| formula | symmetry | case | method | remark | result |
|---|---|---|---|---|---|
| Zr-Au-Ag compound Zr4AuAg | P4/mmm | - | PET-OMAD-S (machine-learned potential) | - | incompressibility 108 GPa |
| GeSiO4 | Cmmm | As incorporated on the O sublattice (As_O) (next to 2 Ge and 1 Si), on 1 of 32 sublattice sites | HSE06 | - | calculated largest energy gap near the Fermi level 2.122 eV; calculated HOMO-LUMO gap 2.122 eV; net magnetic moment of the simulation cell (spin only) 1 μB; highest spin magnetic moment among all atomic sites 0.388 μB |
| Au-Bi compound Au2Bi3 | P63/mmc | (0001) facet, 6.7 Å slab | r2SCAN | - | surface energy γ 0.45 J m⁻² |
| CuHg2BS4 | I-4 | (100) surface, 5.4 Å film | HSE06 | - | calculated minimum vertical band gap 2.987 eV |
| α-tin | - | substitutional Cu (Cu_Sn), on 1 of 32 sublattice sites | r2SCAN | - | D(E) averaged from about 0.4 eV below to about 0.4 eV above EF 0.269 states/eV per atom |
| Heusler CeCu2In | - | - | PBEsol | - | magnetic moment 0.07 μB/atom |
| LuScMn2Fe2C4 | C2 | - | PBEsol+DMFT | - | largest long-lived d-shell local moment in the paramagnetic state 0.241 μB; largest unscreened (instantaneous) d-shell local moment 1.859 μB; m*/m_band 1.237 |
| lithium peroxide | C2/m | Mg incorporated on the Li sublattice (Mg_Li), 12.5% Mg substitution | WC | - | net magnetic moment of the simulation cell (spin only) 1 μB; highest spin magnetic moment among all atomic sites 0.347 μB |
| Ba4Pt8AsP3 | C222 | - | PBEsol | - | enthalpy of formation -0.84 eV atom⁻¹ |
| ZnTiF6 | Fm-3m | neutral Ti interstitial, 32-atom cell | PBEsol | - | net magnetic moment of the simulation cell (spin only) 4 μB; highest spin magnetic moment among all atomic sites 1.611 μB |
| Ti-Mn-Co-Sn compound TiMnCoSn | F-43m | neutral antisite Mn on the Ti sublattice (Mn_Ti), 32-atom simulation cell | r²SCAN+rVV10 | - | highest spin magnetic moment among all atomic sites 3.701 μB |
| titanium vanadium lead oxide (Ti5VPb2O) | Cm | - | LDA | - | D(E) averaged from about 0.4 eV below to about 0.4 eV above EF 0.952 states/eV per atom |
| titanium vanadium chloride (TiVCl6) | C2/m | Co incorporated on the vanadium sublattice (Co_V), on 1 of 4 sublattice sites | optPBE-vdW | doubtful | net magnetic moment of the simulation cell (spin only) 0.339 μB; highest spin magnetic moment among all atomic sites 2.190 μB |
| nevskite (BiSe) | P-3m1 | Si substituting for Bi (site 2 of 3), 5.56% Si | HSE06 | - | calculated HOMO-LUMO gap 0.000 eV |
| Cr-Ru compound CrRu5 | Cm | (010) facet, 4.0 Å slab | PBEsol | - | D(E) averaged from about 0.2 eV below to about 0.2 eV above EF 1.231 states/eV per atom |
| Sc6GeTe5 | C2/m | - | MS0 | - | D(E) averaged from about 0.4 eV below to about 0.4 eV above EF 0.520 states/eV per atom |